{"compound": "trigonal PdS2O6F2", "space_group": "No. 147", "system": "at 300 K", "method": "r2SCAN+rVV10", "lattice thermal conductivity within one 100 nm grain (a) [W/(m K)]": 1.9, "lattice thermal conductivity within one 100 nm grain (b) [W/(m K)]": 1.9, "lattice thermal conductivity within one 100 nm grain (c) [W/(m K)]": 0.69}
{"compound": "hexagonal NaHgIn", "space_group": "No. 187", "method": "DFT (r2SCAN)", "quadrupole coupling size (Hg) [MHz]": 321, "highest NQR line (Hg) [MHz]": 161}